{"formula": "amorphous InGaZnO4 of low density (5.24 g/cm³)", "case": "Zn atom (neighbours O at 1.88 and 1.95 Å; H at 1.75 Å; nearest metal Ga at 2.83 Å; 1.74 Å from the defect) at an O vacancy holding one H (charge 0; as H on metal; the missing O was bonded to 2 In, 1 Ga and 1 Zn; nearest metals Zn at 1.7 Å, Ga at 1.9 Å, In at 2.3 Å, In at 2.6 Å and In at 3.9 Å)", "xc": "r2SCAN", "remark": "not checked against measurements; a learned potential made the glass; the isotropic part lacks core polarization; this form is never the stable one in HSE06", "⁶⁷Zn isotropic hf coupling [MHz]": 109, "smallest-magnitude ⁶⁷Zn A-tensor principal component [MHz]": 99.0, "intermediate-magnitude principal value of the ⁶⁷Zn hyperfine tensor [MHz]": 101, "⁶⁷Zn hyperfine coupling Azz (largest-magnitude principal value) [MHz]": 126}
{"formula": "the reaction HI* → H* + I* on Ru(0001) precovered with 1.3 dmpd per nm²", "case": "1.59 nm² cell, dmpd: 2,4-dimethylpentadienyl", "xc": "rev-vdW-DF2", "remark": "this method missed its lab check on clean surfaces' barriers; any barrier to entering the layer is left out; the saddle is mainly another motion than the bond's breaking", "apparent activation energy relative to the gas-phase reactant [eV]": -0.58}
{"formula": "magnesium monoxide", "case": "N–Na complex (N(O)–Na(Mg)), charge +3, spin 1/2, about C1 symmetry, nucleus: O with 5 Mg at 2.02 to 2.14 Å and 1 Na at 2.27 Å, 2.47 Å from the atom with the most spin", "xc": "PBEsol on HSE06 geometries", "isotropic hyperfine parameter a for ¹⁷O [MHz]": -10.7, "anisotropic ¹⁷O hyperfine coupling constant b (A∥ = a + 2b) [MHz]": -14.8, "¹⁷O quadrupolar coupling constant CQ [MHz]": 1.17, "Voronoi spin population of the atom [electrons]": 0.093}
{"formula": "Pd_i in amorphous W64B20N16", "case": "atom relaxed after insertion at the largest voids, unweighted mean over sites", "xc": "PBEsol on r2SCAN geometries", "remark": "the same calculation in r2SCAN missed its lab check; a learned potential made the glass; other atoms move most in some hops; single hops understate the barrier to diffusion", "minimum single-hop barrier [eV]": 1.64, "saddle-point energy of the lowest-barrier hop relative to bulk Pd [eV]": 2.31}
{"formula": "gas-phase dissociative electron attachment e⁻ + WCl5(thf) → WCl4(thf)⁻ + Cl", "case": "thf: tetrahydrofuran", "xc": "ωB97M-V//ωB97X-D3(BJ)", "remark": "not checked against measurements; far from the other functionals", "thermochemical threshold Eth(0 K) [eV]": 0.64}
{"formula": "a-Al2O3/a-InGa3Zn2O8 stack", "case": "In atom (bonded to 5 O at 2.00 to 2.23 Å; 2.8 Å from the defect's centre; 1.6 Å into the amorphous InGa3Zn2O8 from the interface) at an O vacancy with added 2 H (charge +4; 0.4 Å into the amorphous Al2O3 from the interface) in a stack", "xc": "HSE06 ΔSCF", "remark": "atoms' shifts narrowly missed their lab check; one small model of the interface; includes a wider rearrangement of the stack; an unsure alignment; the passivant doesn't stay bonded at the defect", "ΔEB(In 3d) relative to the same atom in the defect-free system [eV]": 1.31}
{"formula": "silicon (111) surface with one CH3 bonded to every outermost atom", "case": "surface Si atom (bonded to Si, and to 3 O of the adsorbate; 2.8 Å below the adsorbate-free surface's top heavy atom) beside reacted RuO4 (split into HORu (with H from the slab, on C) and 3 × O (on Si)), adsorbed at an areal density of 0.87/nm²", "xc": "r2SCAN ΔSCF on r2SCAN+rVV10 geometries", "remark": "its lab check passed, but had no case like this; other products may be lower", "Si 2p3/2 BE (vs. E_vac of the adsorbate-free surface, one-point calibration to experiment) [eV]": 105.15, "Si 2p3/2 core-level shift with respect to the substrate line [eV]": 2.10, "initial-state component of the Si 2p3/2 binding energy shift with respect to the substrate line [eV]": 1.13, "final-state contribution to the Si 2p3/2 core-level shift relative to the substrate peak [eV]": 0.97}
{"formula": "amorphous indium gallium oxide with an atomic In:Ga ratio of 1:5", "case": "In atom (bonded to 5 O; to 6 O without the defect; 2.18 Å from the defect) at an O vacancy (charge +2; the missing O was bonded to 1 In and 2 Ga; nearest metals Ga at 1.9 Å, In at 2.2 Å, Ga at 2.3 Å, Ga at 3.2 Å and Ga at 3.3 Å)", "xc": "LAK on r2SCAN geometries", "remark": "such values missed their lab check, which had only other elements; a learned potential made the glass", "¹¹⁵In quadrupolar coupling constant C_Q [MHz]": -135}
{"formula": "polar Pca2₁ Hf0.5Zr0.5O2 with cation-site Al and anion-site Cl fractions of 6.25% and 3.12% respectively", "case": "fully relaxed, one Hf15Zr15Al2O62Cl2 special quasirandom structure (SQS), single-domain, x_1 along the long axis and x_3 along P, with P referenced to fluorite", "xc": "LDA", "remark": "not checked against measurements", "piezoelectric coefficient e33 [C/m2]": -1.92, "piezoelectric coefficient e31 [C/m2]": -2.02, "piezoelectric coefficient e32 [C/m2]": -1.95, "piezoelectric coefficient e15 [C/m2]": -0.33, "piezoelectric coefficient e24 [C/m2]": 0.61}
{"formula": "third intermediate in the aqueous cleavage of the B-N bond of B(NH2)2-NHB(NH2)2 (a cluster model of boron nitride) by water (helped by H3PO4)", "case": "3 further explicit waters, etchant at 1 mol/L, associative path; at this point: adduct", "xc": "B3LYP-D4/C-PCM", "B-N bond distance (bond to the leaving group) [Å]": 1.591, "boron–oxygen distance in the new bond [Å]": 1.423, "angle between the newly formed bond and the leaving-group bond [°]": 113}
{"formula": "As2Se3 glass", "case": "reaction As-Se + HCl → As-Cl + H-Se of one molecule with one As-Se bond, at one 2.43 Å bond picked for a low transition state and for a low product, with the attacked As bonded to 3 Se, and the leaving Se to 2 As at an angle of 88° to the bond, with the molecule beside it, before it reacts", "xc": "r2SCAN+rVV10", "remark": "a learned potential made the glass", "d(As–Se) between the attacked and leaving atoms [Å]": 2.42, "distance between the attacked As and the Cl of the molecule [Å]": 3.32, "distance between the Cl of the molecule and the transferred H [Å]": 1.32, "distance between the leaving Se and the transferred H [Å]": 3.47}
{"formula": "H loss from Ta(CH3)3Cl2* to give Ta(CH2)(CH3)2Cl2* and H* on the Si-terminated (10-12) facet of TaSi2 already carrying 11.8 Si adatoms per nm²", "case": "in-plane cell area 1.53 nm²", "xc": "harmonic transition-state theory on rev-vdW-DF2", "remark": "this method missed its lab check on clean surfaces' barriers; the surface itself rearranges; only an estimate, as no saddle converged; may be too fast, as any rise to the separated fragments isn't counted", "log10 of the forward rate coefficient in s⁻¹ at 200 °C": -1.4, "log10 of the forward rate coefficient in s⁻¹ at 300 °C": 0.8, "log10 of the forward rate coefficient in s⁻¹ at 400 °C": 2.4, "log10 of the reactive sticking coefficient at 300 °C": -10.9}
{"formula": "gallium mononitride", "case": "Ca–H complex (Ca(Ga)–H(i)), charge +1, spin 1/2, about C1 symmetry, nucleus: Ga with 4 N at 1.91 to 1.98 Å, 1.98 Å from the atom with the most spin", "xc": "HSE06", "⁶⁹Ga quadrupole coupling constant [MHz]": 24.9, "η": 0.51, "Voronoi spin population of the atom [electrons]": -0.005, "local s-channel spin population (PAW-sphere projection) [electrons]": -0.005, "l = 1 component of the spin population in the atom's PAW sphere [electrons]": -0.010, "d-projected spin magnetization within the atom's PAW sphere [electrons]": 0.009}
{"formula": "surface reaction RhCl(PF3)2(ads) + B(ads) → Rh(PF3)2(ads) + BCl(ads) on Rh(111) bearing 23.5 preadsorbed B per nm²", "case": "in-plane cell area 1.57 nm²", "xc": "harmonic transition-state theory on RPBE//rev-vdW-DF2", "remark": "the surface itself rearranges; a bond is so stretched that an adsorbate may be little more than its pieces; the layer rearranges into a higher form than its reference, and a lower one may exist; it may split as it lands; the layer has a lower arrangement that the search missed; the barrier may be far too high, as the path may not begin at the reactant's lowest pose; the search may have missed a lower arrangement of the layer; may be too fast, as any rise to the separated fragments isn't counted", "lg(kf/s⁻¹) at 200 °C, site-normalised, unit coverages": -4.7, "lg(kf/s⁻¹) at 300 °C, site-normalised, unit coverages": -1.7, "lg(kf/s⁻¹) at 400 °C, site-normalised, unit coverages": 0.4}
{"formula": "a free-standing (001) film of 6 cation layers cut from tetragonal (P42/nmc) Hf0.5Zr0.5O2", "case": "indexed on a 3.6 × 3.6 × 5.2 Å cell, Hf and Zr in alternate planes, with 2 × (O replaced by NH) on each face per 26 Å² cell", "xc": "HSE06 on r2SCAN+rVV10 geometries", "remark": "not checked against measurements; the bare film is only metastable; it may have no barrier to the lower form; sensitive to the arrangement of H; only metastable", "shift in bulk-based ionization potential from the bare-slab value (averaged over both surfaces) [eV]": -1.84}
{"formula": "amorphous In-Zn oxide (In:Zn = 2:1)", "case": "O atom (of a hydroxyl; neighbours In at 2.11 Å (which has 5 O), In at 2.28 Å (6 O); H at 0.994 Å; 0.99 Å from the defect) at interstitial H (charge +1; as a hydroxyl; nearest metals Zn at 2.5 Å, In at 2.6 Å, In at 2.6 Å, Zn at 2.7 Å and In at 2.8 Å)", "xc": "LAK with a full core hole on r2SCAN geometries", "remark": "such values missed their lab check; a learned potential made the glass", "shift in the O K-edge absorption threshold with respect to the same atom without the defect [eV]": 2.09, "shift in the center of gravity of the O K-edge absorption relative to the same atom without the defect [eV]": 1.08}